Task: estimate the DFT (PBEsol) result for In (I4/mmm) (+1.2% uniaxial strain along [100]) (remark: doubtful: the k-mesh, or the interpolation on it, may be too coarse).
Answer: mean nearest-neighbour distance 3.276 Å and mean transverse normal strain -0.600 %

Q: What does DFT (PBEsol) give for Ga2AlN3 (P3m1) (+3% biaxial strain in the (0001) plane, other dimensions held)?
A: The mean nearest-neighbour distance is 1.948 Å, the shortest N–neighbor distance in the first coordination shell is 1.907 Å and the maximum distance from N to its first-shell neighbors is 1.985 Å.

Task: estimate the DFT (PBEsol) result for tetragonal ordered InP₀.₇₅As₀.₂₅ (I-42m, no. 121) (lattice parameters set to In₄P₃Sb values).
Answer: mean nearest-neighbour distance 2.601 Å and average As-site bond length (4 nearest neighbors) 2.665 Å

Task: estimate the DFT (PBEsol) result for cubic ordered Ga₀.₇₅Al₀.₂₅Sb (P-43m, no. 215).
Answer: mean nearest-neighbour distance 2.651 Å, unit cell dimension a 6.127 Å and average Sb-site bond length (4 nearest neighbors) 2.653 Å

Q: What does DFT (PBEsol) give for MAX-phase CGaTi₂ (lattice parameters set to Ti₂AlC values)?
A: The mean nearest-neighbour distance is 2.287 Å and the average Ga-site bond length (12 nearest neighbors) is 2.949 Å.

Task: estimate the DFT (PBEsol) result for cubic cesium chloride (Fm-3m, no. 225) (lattice parameters set to RbCl values).
Answer: mean nearest-neighbour distance 3.272 Å and average Cs-site bond length (6 nearest neighbors) 3.272 Å

Task: estimate the r2SCAN meta-GGA result for ScMgGe (P63mc) (on the lattice of ScAuGe).
Answer: mean nearest-neighbour distance 2.651 Å and average Mg-site bond length (7 nearest neighbors) 2.797 Å

Q: What does DFT (PBEsol) give for cubic AlCu₂Ru (F-43m, no. 216) (lattice parameters set to NiCu₂Al values)?
A: The mean nearest-neighbour distance is 2.469 Å and the average Ru-site bond length (8 nearest neighbors) is 2.469 Å.

Q: What does DFT (PBEsol) give for hexagonal ordered Hf₀.₅Zr₀.₅NbN₂ (P-6m2, no. 187) (lattice parameters set to HfTaNb₂N₄ values)?
A: The mean nearest-neighbour distance is 2.191 Å and the average Zr-site bond length (6 nearest neighbors) is 2.250 Å.

Task: estimate the DFT (PBEsol) result for hexagonal Cu₃Ni (P-6m2, no. 187) (lattice parameters set to Ru₃Ni values).
Answer: mean nearest-neighbour distance 2.565 Å and average Cu-site bond length (12 nearest neighbors) 2.628 Å

Task: estimate the r2SCAN+D3(BJ) result for orthorhombic silicon carbide (Cmmm, no. 65) (strained +6.75% in shear between [010] and [100]).
Answer: mean nearest-neighbour distance 1.621 Å, shortest C–neighbor distance in the first coordination shell 1.371 Å and maximum distance from C to its first-shell neighbors 1.371 Å

Task: estimate the DFT (PBEsol) result for CuAl2-type AgIn₂ (+1% equibiaxial strain in (001), other strain components zero).
Answer: mean nearest-neighbour distance 2.907 Å, shortest Ag–neighbor distance in the first coordination shell 2.800 Å and maximum distance from Ag to its first-shell neighbors 2.961 Å

Q: What does DFT (PBEsol) give for orthorhombic zirconium disilicide (Fddd, no. 70) (lattice parameters set to TiSi₂ values)?
A: The mean nearest-neighbour distance is 2.512 Å and the average Zr-site bond length (10 nearest neighbors) is 2.663 Å.

Q: What does r2SCAN meta-GGA give for tetragonal NiP₄Si₃ (I-42m, no. 121) (+2% equibiaxial strain in (001), other strain components zero)?
A: The mean nearest-neighbour distance is 2.222 Å, the shortest Ni–neighbor distance in the first coordination shell is 2.175 Å and the maximum distance from Ni to its first-shell neighbors is 2.175 Å.

Q: What does DFT (PBEsol) give for tetragonal ordered Ga₀.₂₅Al₀.₇₅N (P-4m2, no. 115) (+3% [001] uniaxial strain, lateral dimensions fixed)?
A: The mean nearest-neighbour distance is 1.920 Å, the shortest Al–neighbor distance in the first coordination shell is 1.911 Å and the maximum distance from Al to its first-shell neighbors is 1.919 Å.

Task: estimate the DFT (PBEsol) result for TiPdSi (F-43m) (on the lattice of HfPdSi).
Answer: mean nearest-neighbour distance 2.598 Å and average Ti-site bond length (4 nearest neighbors) 2.598 Å

Q: What does r2SCAN meta-GGA give for hexagonal Na3Sb (P63/mmc) (+2% biaxial strain in the (0001) plane, other dimensions held)?
A: The mean nearest-neighbour distance is 3.143 Å, the shortest Sb–neighbor distance in the first coordination shell is 3.133 Å and the maximum distance from Sb to its first-shell neighbors is 3.511 Å.

Task: estimate the DFT (PBEsol) result for trigonal ordered In₀.₅Ga₀.₅P (P3m1, no. 156) (lattice parameters set to InAlP₂ values).
Answer: mean nearest-neighbour distance 2.409 Å and average Ga-site bond length (4 nearest neighbors) 2.406 Å

Q: What does DFT (PBEsol) give for cubic MgPtSb (F-43m, no. 216) (lattice parameters set to MgAgSb values)?
A: The mean nearest-neighbour distance is 2.803 Å and the average Pt-site bond length (8 nearest neighbors) is 2.803 Å.

Task: estimate the DFT (PBEsol) result for bcc sodium (strained +2.25% in shear between [110] and [001]) (remark: doubtful).
Answer: mean nearest-neighbour distance 3.575 Å, shortest Na–neighbor distance in the first coordination shell 3.575 Å and maximum distance from Na to its first-shell neighbors 3.652 Å

Task: estimate the DFT (PBEsol) result for hexagonal titanium diboride (+2.4% [1-100] uniaxial strain, lateral dimensions fixed).
Answer: mean nearest-neighbour distance 1.959 Å, shortest Ti–neighbor distance in the first coordination shell 2.367 Å and maximum distance from Ti to its first-shell neighbors 2.393 Å

Q: What does DFT (PBEsol) give for rutile zinc fluoride (P4₂/mnm, no. 136) (remark: doubtful)?
A: The mean nearest-neighbour distance is 2.028 Å.

Q: What does DFT (PBEsol) give for CaNi2 (Fd-3m) (on the lattice of CaPd2)?
A: The mean nearest-neighbour distance is 2.844 Å and the average Ni-site bond length (6 nearest neighbors) is 2.690 Å.

Task: estimate the DFT (PBEsol) result for tetragonal N₂Sr₂Zn (I4/mmm, no. 139) (lattice parameters set to Ca₂ZnN₂ values).
Answer: mean nearest-neighbour distance 2.066 Å and average Sr-site bond length (5 nearest neighbors) 2.510 Å

Task: estimate the DFT (PBEsol) result for WMoN2 (P-6m2) (on the lattice of TiMoN2).
Answer: mean nearest-neighbour distance 2.134 Å and average W-site bond length (6 nearest neighbors) 2.124 Å

Q: What does DFT (PBEsol) give for hexagonal HfN₄NbTi₂ (P-6m2, no. 187) (lattice parameters set to HfZr₂NbN₄ values)?
A: The mean nearest-neighbour distance is 2.230 Å and the average Ti-site bond length (6 nearest neighbors) is 2.234 Å.

Q: What does DFT (PBEsol) give for AlCNb₂ MAX phase (lattice parameters set to Nb₂GaC values)?
A: The mean nearest-neighbour distance is 2.329 Å and the average Al-site bond length (12 nearest neighbors) is 2.965 Å.

Task: estimate the DFT (PBEsol) result for GaIn2 (Fm-3m) (on the lattice of PtIn2).
Answer: mean nearest-neighbour distance 2.760 Å and average Ga-site bond length (8 nearest neighbors) 2.760 Å

Task: estimate the DFT (PBEsol) result for zinc blende aluminum phosphide (F-43m, no. 216) (strained +1.5% in shear between [001] and [110]).
Answer: mean nearest-neighbour distance 2.365 Å, shortest P–neighbor distance in the first coordination shell 2.365 Å and maximum distance from P to its first-shell neighbors 2.378 Å

Task: estimate the DFT (PBEsol) result for rhombohedral ordered Ga₀.₅Al₀.₅N (R-3m, no. 166) (+2% equibiaxial strain in (11-20), other strain components zero).
Answer: mean nearest-neighbour distance 2.076 Å, shortest N–neighbor distance in the first coordination shell 2.061 Å and maximum distance from N to its first-shell neighbors 2.138 Å

Task: estimate the r2SCAN meta-GGA result for rhombohedral germanium telluride (+1.6% equibiaxial strain in (0001), other strain components zero).
Answer: mean nearest-neighbour distance 2.838 Å, shortest Ge–neighbor distance in the first coordination shell 2.838 Å and maximum distance from Ge to its first-shell neighbors 3.331 Å

Q: What does DFT (PBEsol) give for tetragonal CNi₂ (I4/mcm, no. 140) (lattice parameters set to Ni₂B values)?
A: The mean nearest-neighbour distance is 2.098 Å and the average C-site bond length (10 nearest neighbors) is 2.099 Å.